Simulation summary

Task: estimate the LAK on r²SCAN geometries result for a Ga atom (bonded to 4 O; to 5 O without the defect; 3.53 Å from the defect) at an O vacancy holding two H (charge +2; as one H on metal and a hydroxyl; the missing O was bonded to 3 In and 1 Zn; nearest metals Zn at 1.7 Å, In at 2.2 Å, In at 2.3 Å, In at 2.5 Å and Zn at 3.0 Å) in amorphous InGaZnO4 (remark: such values missed their lab check; a learned potential made the glass; the sign means little, as η is near 1).
Answer: C_Q(⁷¹Ga) -8.7 MHz

Task: estimate the LAK on r²SCAN geometries result for a Ga atom (bonded to 4 O; 3.30 Å from the defect) at interstitial H (charge -1; as a hydroxyl; nearest metals Zn at 2.4 Å, Zn at 2.5 Å, In at 2.6 Å, In at 2.6 Å and In at 3.1 Å) in amorphous indium gallium zinc oxide with an atomic ratio of In:Ga:Zn = 5:1:6 (remark: such values missed their lab check; a learned potential made the glass; it may ionize in a larger cell; metals trap two of the electrons, and in HSE06 such forms are almost never as stable as charge +1; includes a lasting rearrangement of the glass).
Answer: C_Q(⁷¹Ga) 24.8 MHz

Task: estimate the r²SCAN result for a Ga atom (bonded to 4 O at 1.81 to 1.92 Å) (the higher in coupling of 2 such) in amorphous indium gallium zinc oxide with an atomic ratio of In:Ga:Zn = 4:2:3 (defect-free quenched configuration #4) (remark: such values missed their lab check; a learned potential made the glass).
Answer: C_Q(⁷¹Ga) 20.4 MHz and asymmetry ηQ of the quadrupole coupling tensor 0.61

Q: What does LAK on r²SCAN geometries give for a Ga atom (bonded to 4 O; 2.80 Å from the defect) at interstitial H (charge -1; as a hydroxyl; nearest metals Zn at 2.3 Å, Zn at 2.3 Å, Ga at 2.5 Å, Ga at 2.8 Å and In at 3.0 Å) in amorphous indium gallium zinc oxide with an atomic ratio of In:Ga:Zn = 1:1:2 (remark: such values missed their lab check; a learned potential made the glass; metals trap two of the electrons, and in HSE06 such forms are almost never as stable as charge +1)?
A: The C_Q(⁷¹Ga) is 14.1 MHz.

Q: What does r²SCAN give for a Ga atom (bonded to 4 O at 1.83 to 1.91 Å) in amorphous indium gallium zinc oxide with an atomic ratio of In:Ga:Zn = 2:1:2 (defect-free quenched configuration #1) (remark: such values missed their lab check; a learned potential made the glass; the sign means little, as η is near 1)?
A: The C_Q(⁷¹Ga) is -14.6 MHz and the asymmetry ηQ of the quadrupole coupling tensor is 0.92.

Task: estimate the r²SCAN result for a Ga atom (bonded to 4 O; 3.70 Å from the defect) at interstitial H (charge -1; as a hydroxyl; nearest metals Ga at 2.3 Å, Zn at 2.5 Å, Zn at 2.8 Å, Zn at 2.9 Å and Zn at 3.0 Å) in a-GaZnO (Ga:Zn = 1:1) (remark: such values missed their lab check; a learned potential made the glass; metals trap two of the electrons, and in HSE06 such forms are almost never as stable as charge +1; includes a lasting rearrangement of the glass; the sign means little, as η is near 1).
Answer: C_Q(⁷¹Ga) 19.9 MHz and asymmetry ηQ of the quadrupole coupling tensor 0.98

Task: estimate the r²SCAN result for a Ga atom (bonded to 5 O; 3.00 Å from the defect) at interstitial H (charge -1; as H on metal; nearest metals Ga at 1.5 Å, Ga at 2.3 Å, Ga at 3.0 Å, Ga at 3.4 Å and Ga at 3.5 Å) in a-Ga₂O₃ (remark: such values missed their lab check; a learned potential made the glass; usually not the lowest form at this charge; includes a lasting rearrangement of the glass).
Answer: C_Q(⁷¹Ga) 5.7 MHz and asymmetry ηQ of the quadrupole coupling tensor 0.35

Q: What does r²SCAN give for a Ga atom (bonded to 5 O; 3.13 Å from the defect) at interstitial H (charge -1; as H on metal; nearest metals Ga at 1.5 Å, Ga at 2.8 Å, Ga at 3.1 Å, Ga at 3.3 Å and In at 3.4 Å) in a-InGaO (In:Ga = 1:5) (remark: such values missed their lab check; a learned potential made the glass; usually not the lowest form at this charge)?
A: The C_Q(⁷¹Ga) is 13.2 MHz and the asymmetry ηQ of the quadrupole coupling tensor is 0.36.

Q: What does LAK on r²SCAN geometries give for a Ga atom (bonded to 4 O; 3.46 Å from the defect) at an O vacancy (charge +2; the missing O was bonded to 2 In and 1 Zn; nearest metals In at 2.2 Å, Zn at 2.4 Å, In at 2.4 Å, In at 3.1 Å and Zn at 3.2 Å) in amorphous indium gallium zinc oxide with an atomic ratio of In:Ga:Zn = 2:1:1 (remark: such values missed their lab check; a learned potential made the glass)?
A: The C_Q(⁷¹Ga) is 26.5 MHz.

Q: What does LAK on r²SCAN geometries give for a Ga atom (bonded to 4 O; 2.98 Å from the defect) at interstitial H (charge +1; as a hydroxyl; nearest metals Ga at 2.4 Å, Zn at 2.5 Å, Ga at 2.7 Å, Ga at 2.8 Å and Zn at 2.8 Å) in a-GaZnO (Ga:Zn = 2:1) (remark: such values missed their lab check; a learned potential made the glass)?
A: The C_Q(⁷¹Ga) is 12.9 MHz.

Task: estimate the HSE06 on r²SCAN geometries result for a Ga atom (with a share of the trapped electrons; neighbours O at 1.98, 2.04, 2.06 and 2.09 Å; nearest metal Zn at 2.57 Å; 1.59 Å from the defect) at an O vacancy (charge 0; the missing O was bonded to 1 In, 1 Ga and 2 Zn; nearest metals Ga at 1.6 Å, Zn at 1.7 Å, In at 2.4 Å, Zn at 2.6 Å and Zn at 3.3 Å) in amorphous indium gallium zinc oxide with an atomic ratio of In:Ga:Zn = 1:1:4 (remark: such values missed their lab check; a learned potential made the glass).
Answer: C_Q(⁷¹Ga) 23.4 MHz and asymmetry ηQ of the quadrupole coupling tensor 0.37

Q: What does HSE06 on r²SCAN geometries give for a Ga atom (bonded to 4 O; 3.43 Å from the defect) at interstitial H (charge -1; as H on metal; nearest metals In at 2.0 Å, In at 2.1 Å, In at 2.3 Å, Zn at 2.8 Å and Ga at 3.4 Å) in amorphous indium gallium zinc oxide with an atomic ratio of In:Ga:Zn = 5:1:3 (remark: such values missed their lab check; a learned potential made the glass; usually not the lowest form at this charge; the sign means little, as η is near 1)?
A: The C_Q(⁷¹Ga) is 11.0 MHz.

Q: What does LAK on r²SCAN geometries give for a Ga atom (bonded to 4 O at 1.80 to 1.91 Å) in amorphous In-Ga oxide (In:Ga = 3:1) (defect-free, quenched sample 2) (remark: such values missed their lab check; a learned potential made the glass)?
A: The C_Q(⁷¹Ga) is 14.0 MHz.

Task: estimate the HSE06 on r²SCAN geometries result for a Ga atom (bonded to 4 O; to 5 O without the defect; 2.33 Å from the defect) at an O vacancy holding one H (charge +1; as H on metal; the missing O was bonded to 2 In, 1 Ga and 1 Zn; nearest metals Zn at 2.0 Å, In at 2.1 Å, Ga at 2.3 Å, In at 2.5 Å and Zn at 3.2 Å) in amorphous indium gallium zinc oxide with an atomic ratio of In:Ga:Zn = 3:1:2 (remark: such values missed their lab check; a learned potential made the glass).
Answer: C_Q(⁷¹Ga) 19.0 MHz

Task: estimate the r²SCAN result for a Ga atom (bonded to 5 O; 2.37 Å from the defect) at interstitial H (charge +1; as a hydroxyl; nearest metals Ga at 2.4 Å, Ga at 2.7 Å, In at 2.7 Å, Zn at 2.8 Å and Ga at 2.9 Å) in amorphous indium gallium zinc oxide with an atomic ratio of In:Ga:Zn = 2:3:1 (remark: such values missed their lab check; a learned potential made the glass).
Answer: C_Q(⁷¹Ga) 14.8 MHz and asymmetry ηQ of the quadrupole coupling tensor 0.62

Task: estimate the HSE06 on r²SCAN geometries result for a Ga atom (bonded to 5 O at 1.87 to 2.09 Å) in amorphous In-Ga-Zn oxide (In:Ga:Zn = 2:2:1) (defect-free, quenched sample 3) (remark: such values missed their lab check; a learned potential made the glass).
Answer: C_Q(⁷¹Ga) -20.8 MHz

Q: What does r²SCAN with semicore states give for a Ga atom (bonded to 4 O at 1.82 to 1.89 Å) (the higher in coupling of 2 such) in amorphous indium gallium zinc oxide with an atomic ratio of In:Ga:Zn = 1:2:1 (defect-free quenched configuration #2) (remark: such values missed their lab check; a learned potential made the glass)?
A: The C_Q(⁷¹Ga) is 21.9 MHz.

Q: What does HSE06 on r²SCAN geometries give for a Ga atom (bonded to 6 O; to 5 O without the defect; 3.97 Å from the defect) at an O vacancy (charge +2; the missing O was bonded to 1 In and 2 Ga; nearest metals Ga at 2.4 Å, In at 2.5 Å, Ga at 2.9 Å, Ga at 2.9 Å and Ga at 3.3 Å) in amorphous In-Ga-Zn oxide (In:Ga:Zn = 1:4:1) (remark: such values missed their lab check; a learned potential made the glass; the sign means little, as η is near 1)?
A: The C_Q(⁷¹Ga) is 11.6 MHz.

Q: What does HSE06 on r²SCAN geometries give for a Ga atom (bonded to 5 O; 3.65 Å from the defect) at interstitial H (charge +1; as a hydroxyl; nearest metals In at 2.6 Å, In at 2.7 Å, Ga at 2.8 Å, In at 2.8 Å and Ga at 2.9 Å) in a-InGaO (In:Ga = 1:1) (remark: such values missed their lab check; a learned potential made the glass)?
A: The C_Q(⁷¹Ga) is -20.5 MHz.

Task: estimate the HSE06 on r²SCAN geometries result for a Ga atom (bonded to 5 O; 3.33 Å from the defect) at interstitial H (charge -1; as H on metal; nearest metals Ga at 1.6 Å, Zn at 1.8 Å, Ga at 3.0 Å, Ga at 3.3 Å and Zn at 3.4 Å) in amorphous indium gallium zinc oxide with an atomic ratio of In:Ga:Zn = 1:3:2 (remark: such values missed their lab check; a learned potential made the glass; usually not the lowest form at this charge).
Answer: C_Q(⁷¹Ga) -13.6 MHz

Task: estimate the HSE06 on r²SCAN geometries result for a Ga atom (bonded to 4 O; 3.27 Å from the defect) at an O vacancy (charge +2; the missing O was bonded to 2 Ga and 1 Zn; nearest metals Ga at 2.0 Å, Zn at 2.4 Å, Ga at 2.9 Å, Ga at 3.0 Å and Ga at 3.1 Å) in a-GaZnO (Ga:Zn = 5:1) (remark: such values missed their lab check; a learned potential made the glass; includes a lasting rearrangement of the glass).
Answer: C_Q(⁷¹Ga) 33.9 MHz